1. Sr2BiScO6 (P21/c), Li on Sr's site: DD-RSH-CAM (remark: further charges may be stable) double donor level (+/2+) above E_v 1.66 eV, double donor level (+/2+) below E_c 3.35 eV, transition level (-/+) above E_v 1.87 eV, transition level (-/+) below E_c 3.14 eV
2. monoclinic HfO₂ (P2₁/c), Y(Hf)–Al(Hf) complex: DFT (r2SCAN) (remark: the host may rearrange around Al_Hf–Y_Hf(0)) transition level (2-/0) above E_v 0.63 eV
3. tetragonal LaOF, point defect V(O): DD-RSH-CAM double donor level (+/2+) above E_v 4.75 eV, double donor level (+/2+) below E_c 3.31 eV, donor level (0/+) above E_v 5.80 eV, donor level (0/+) below E_c 2.26 eV, acceptor level (-/0) above E_v 6.83 eV, acceptor level (-/0) below E_c 1.23 eV
4. Cd₃BeSe₄ (P4̄3m), point defect In(Cd): DD-RSH-CAM donor level (0/+) above E_v 2.58 eV, donor level (0/+) below E_c 0.02 eV